First-principles data

MoCl5 adsorbed on OH-terminated amorphous SiO2 (4.1 OH nm⁻²), intact molecule, surface coverage 0.69 nm^-2 by ωB97M-V//r2SCAN+rVV10 (remark: the same calculation in r2SCAN+rVV10 missed its lab check; one small patch, and a learned potential made the glass; the surface is metastable, as it has a lower form) -> E_ad (negative values indicate attraction to the surface) -0.98 eV
C2H2 on clean Si(100)-p(2×2) with buckled dimers, intact molecule, surface coverage 0.85 nm^-2 by r2SCAN+rVV10 (remark: this method missed its lab check) -> E_ad (negative values indicate attraction to the surface) -3.04 eV
SiH3I surface species on an WSi2(112) slab (tetragonal, Si-terminated) by optB88-vdW//rev-vdW-DF2 (remark: the same calculation in rev-vdW-DF2 missed its lab check) -> adsorption energy, with more negative values meaning stronger binding -0.54 eV, energy of formation from SiH4(g), HI(g) and H2(g) -1.21 eV
adsorbed N2H4 on Rh(211) with preadsorbed NH at 9.4 per nm², cell cross-section 1.07 nm^2 by r2SCAN+rVV10//rev-vdW-DF2 (remark: the same calculation in rev-vdW-DF2 missed its lab check on clean surfaces; the slab's lower magnetic state isn't used) -> adsorption energy, with more negative values meaning stronger binding -0.92 eV, adsorption energy relative to that on the clean surface (positive = destabilized) 1.05 eV
Si2H6 on O-precovered Ru(0001) (11.8 O/nm²), cell cross-section 1.02 nm^2 by r2SCAN+rVV10//rev-vdW-DF2 (remark: the same calculation in rev-vdW-DF2 missed its lab check on clean surfaces; it may split as it lands) -> adsorption energy, with more negative values meaning stronger binding -0.74 eV
AlCl3 on unpassivated, bare Ir(111), intact molecule, surface coverage 0.98 nm^-2 by r2SCAN+rVV10 (remark: this method missed its lab check; counts from the monomer, though the vapour can be largely dimers) -> E_ad (negative values indicate attraction to the surface) -2.26 eV
Cu(hfac)(vtms) adsorbed on Al-terminated θ-CuAl2(001) precovered with 15.9 Al per nm², 1.83 nm² cell, hfac: hexafluoroacetylacetonate, vtms: vinyltrimethylsilane, SiC5H12 by rev-vdW-DF2 (remark: this method missed its lab check on clean surfaces; the surface itself rearranges; a bond is so stretched that an adsorbate may be little more than its pieces; an adsorbed state may be short-lived; it may split as it lands) -> adsorption energy, with more negative values meaning stronger binding -2.91 eV, adsorption energy relative to that on the clean surface (positive = destabilized) 0.45 eV
Sn(NMe2)4 adsorbed on a free monolayer of MoS2, intact molecule, surface coverage 0.72 nm^-2 by RPBE-D3//r2SCAN+rVV10 (remark: not checked against measurements) -> E_ad (negative values indicate attraction to the surface) -0.82 eV